{"formula": "I₂O₈U", "sg": "P2₁/c, #14", "xc": "r2SCAN", "high-frequency dielectric constant ε∞": 4.20, "ionic dielectric constant": 9.25, "refractive index": 2.05, "double refraction": 0.291, "sub-gap reflectivity R": 0.119, "electronic polarizability volume [Å³ per formula unit]": 22.1}
{"formula": "BaGeHgSe₄", "sg": "Ama2, #40", "xc": "r2SCAN and r2SCAN+rVV10", "high-frequency dielectric constant ε∞": 6.32, "ionic dielectric constant": 6.85, "refractive index": 2.51, "double refraction": 0.391, "sub-gap reflectivity R": 0.186, "electronic polarizability volume [Å³ per formula unit]": 31.9}
{"formula": "CuGaSTe", "sg": "Cc, #9", "xc": "HSE06", "high-frequency dielectric constant ε∞": 8.19, "refractive index": 2.86, "double refraction": 0.038, "sub-gap reflectivity R": 0.232, "electronic polarizability volume [Å³ per formula unit]": 15.2}
{"formula": "pyrochlore O₇Pr₂Zr₂", "xc": "HSE06", "high-frequency dielectric constant ε∞": 4.18, "refractive index": 2.04, "double refraction": 0.000, "sub-gap reflectivity R": 0.118, "electronic polarizability volume [Å³ per formula unit]": 19.1}
{"formula": "C₂H₁₂N₆O₈S₂Zn", "sg": "I4̄2d, #122", "xc": "HSE06", "high-frequency dielectric constant ε∞": 2.30, "refractive index": 1.52, "double refraction": 0.003, "sub-gap reflectivity R": 0.042, "electronic polarizability volume [Å³ per formula unit]": 22.6}
{"formula": "CaCoF₆Ni", "sg": "P4₂nm, #102", "xc": "HSE06", "high-frequency dielectric constant ε∞": 2.25, "refractive index": 1.50, "double refraction": 0.030, "sub-gap reflectivity R": 0.040, "electronic polarizability volume [Å³ per formula unit]": 8.07}
{"formula": "CuLuPbSe₃", "sg": "Cmcm, #63", "xc": "HSE06", "high-frequency dielectric constant ε∞": 9.50, "refractive index": 3.08, "double refraction": 0.172, "sub-gap reflectivity R": 0.260, "electronic polarizability volume [Å³ per formula unit]": 24.9}
{"formula": "KMo₂O₈Sc", "sg": "P3̄m1, #164", "xc": "r2SCAN", "high-frequency dielectric constant ε∞": 3.13, "ionic dielectric constant": 5.22, "refractive index": 1.77, "double refraction": 0.075, "sub-gap reflectivity R": 0.077, "electronic polarizability volume [Å³ per formula unit]": 20.6}
{"formula": "Ba2Sr2BiSbO", "sg": "I4mm", "xc": "HSE06", "high-frequency dielectric constant ε∞": 7.77, "refractive index": 2.79, "double refraction": 0.188, "sub-gap reflectivity R": 0.223, "electronic polarizability volume [Å³ per formula unit]": 38.5}
{"formula": "O₃SnZn", "sg": "R3̄c, #167", "xc": "r2SCAN", "remark": "has imaginary modes", "high-frequency dielectric constant ε∞": 4.32, "refractive index": 2.08, "double refraction": 0.050, "sub-gap reflectivity R": 0.123, "electronic polarizability volume [Å³ per formula unit]": 7.15, "highest longitudinal-optic (LO) polar mode frequency [cm-1]": 710}
{"formula": "titanite-type CaGe₂O₅", "sg": "C2/c, #15", "xc": "r2SCAN", "high-frequency dielectric constant ε∞": 3.54, "ionic dielectric constant": 7.78, "refractive index": 1.88, "double refraction": 0.057, "sub-gap reflectivity R": 0.093, "electronic polarizability volume [Å³ per formula unit]": 9.97}
{"formula": "Mg₁₅O₁₆Zn", "sg": "P4/mmm, #123", "xc": "HSE06", "high-frequency dielectric constant ε∞": 3.05, "refractive index": 1.75, "double refraction": 0.000, "sub-gap reflectivity R": 0.074, "electronic polarizability volume [Å³ per formula unit]": 28.9}
{"formula": "MgPt3(SO4)6", "sg": "R3", "xc": "r2SCAN and HSE06", "high-frequency dielectric constant ε∞": 3.44, "ionic dielectric constant": 3.35, "refractive index": 1.85, "double refraction": 0.020, "sub-gap reflectivity R": 0.089, "electronic polarizability volume [Å³ per formula unit]": 46.9}
{"formula": "Ni₂O₁₄P₄Si", "sg": "C2/c, #15", "xc": "HSE06", "high-frequency dielectric constant ε∞": 2.65, "refractive index": 1.63, "double refraction": 0.022, "sub-gap reflectivity R": 0.057, "electronic polarizability volume [Å³ per formula unit]": 20.9}
{"formula": "Al₃GaN₄", "sg": "Cm, #8", "xc": "r2SCAN", "high-frequency dielectric constant ε∞": 4.47, "ionic dielectric constant": 4.08, "refractive index": 2.11, "double refraction": 0.041, "sub-gap reflectivity R": 0.128, "electronic polarizability volume [Å³ per formula unit]": 10.9}
{"formula": "BrClSn", "sg": "Pnma, #62", "xc": "r2SCAN and r2SCAN+rVV10", "high-frequency dielectric constant ε∞": 5.16, "ionic dielectric constant": 34.9, "refractive index": 2.27, "double refraction": 0.244, "sub-gap reflectivity R": 0.151, "electronic polarizability volume [Å³ per formula unit]": 11.8}